Q: What does MS-B86bl give for TaMo$_2$ (space group Fd$\bar{3}$m) (remark: doubtful: it includes the strain energy of another functional's geometry)?
A: The formation energy is 0.1 eV per atom.

Task: estimate the RPA@r2SCAN result for ZnInAsS (space group R3m).
Answer: formation energy -0.6 eV per atom

Task: estimate the PBEsol result for FrCsPtH$_2$ (space group P4/mmm) (2 + 2 superlattice).
Answer: formation energy -0.3 eV per atom

Task: estimate the LDA result for Y$_2$CuAgO$_4$ (space group P$\bar{6}$m2) (1 + 1 superlattice) (remark: doubtful: it includes the strain energy of another functional's geometry).
Answer: formation energy -2.6 eV per atom

Q: What does MACE-MPA-0 (machine-learned potential) give for Ga$_4$AsPSb$_2$ (space group R$\bar{3}$m) (2 + 2 superlattice)?
A: The formation energy is 0.0 eV per atom.

Task: estimate the BLYP result for BaLa$_2$O$_2$ (space group I4/mmm) (remark: doubtful: it includes the strain energy of another functional's geometry).
Answer: formation energy -2.3 eV per atom

Task: estimate the LAK result for Ti$_3$Nb (space group Pmmn) (remark: doubtful: it includes the strain energy of another functional's geometry).
Answer: formation energy 0.1 eV per atom

Task: estimate the MACE-MPA-0 (machine-learned potential) result for Ti$_4$Cu$_3$Ni$_3$ (space group Cmme) (2 + 2 superlattice).
Answer: formation energy -0.2 eV per atom

Q: What does LDA give for ZnSnTe$_2$ (space group R$\bar{3}$m) (1 + 1 superlattice)?
A: The formation energy is -0.2 eV per atom.

Q: What does SOGGA give for SrYLuH$_8$ (space group Pmm2) (2 + 2 superlattice)?
A: The formation energy is -0.4 eV per atom.

Q: What does SCAN+rVV10 give for CoAgCu$_4$ (space group Amm2) (1 + 1 superlattice) (remark: doubtful: it includes the strain energy of another functional's geometry)?
A: The formation energy is 0.2 eV per atom.

Task: estimate the HSE06 result for RuSi2 (space group P4/mmm) (remark: doubtful: it includes the strain energy of another functional's geometry).
Answer: formation energy -0.5 eV per atom
In the lab, RuSi2 (phase not stated) shows a formation enthalpy of -16 kcal/mol (298 K).

Task: estimate the TM result for BaSrAu$_3$Al$_4$As (space group Pmm2) (1 + 1 superlattice) (remark: doubtful: it includes the strain energy of another functional's geometry).
Answer: formation energy -0.5 eV per atom

Task: estimate the r2SCAN result for MgAlY$_6$C$_2$ (space group P4/mmm) (1 + 1 superlattice).
Answer: formation energy -0.5 eV per atom

Q: What does r2SCAN give for Nb$_2$AgRuIr$_2$Cu$_2$ (space group Pmmm) (2 + 2 superlattice)?
A: The formation energy is -0.1 eV per atom.

Q: What does r2SCAN give for GdVO4 (space group I41/amd)?
A: The formation energy is -3.3 eV per atom.

Task: estimate the LDA result for AlSb (space group P6$_3$/mmc) (remark: doubtful: it includes the strain energy of another functional's geometry).
Answer: formation energy 0.0 eV per atom
In experiments on AlSb (zincblende, F-43m), the formation enthalpy is -50.2 kJ/mol (300 K).

Q: What does r2SCAN give for Y2SnGe (space group C2/m) (4 + 4 superlattice)?
A: The formation energy is -0.9 eV per atom.

Task: estimate the MACE-MPA-0 (machine-learned potential) result for Co8NiPd (space group Pmmm) (1 + 1 superlattice).
Answer: formation energy 0.0 eV per atom

Task: estimate the HSE06 result for C15 TiCo$_2$ (remark: doubtful: it includes the strain energy of another functional's geometry).
Answer: formation energy 0.3 eV per atom

Task: estimate the LDA result for BaSrCa$_2$Ag$_2$ (space group Amm2) (1 + 1 superlattice) (remark: doubtful: it includes the strain energy of another functional's geometry).
Answer: formation energy -0.1 eV per atom

Task: estimate the PET-OMat-S (machine-learned potential) result for Fe2B (space group I4/mcm).
Answer: formation energy -0.3 eV per atom
As measured, Fe2B (I4/mcm) has a formation enthalpy of -71.2 kJ/mol (tetragonal).

Task: estimate the MACE-MPA-0 (machine-learned potential) result for CrMoP2 (space group P-3m1) (3 + 3 superlattice).
Answer: formation energy -0.6 eV per atom

Q: What does PET-OMat-S (machine-learned potential) give for D022 VNi3 (space group I4/mmm)?
A: The formation energy is -0.2 eV per atom.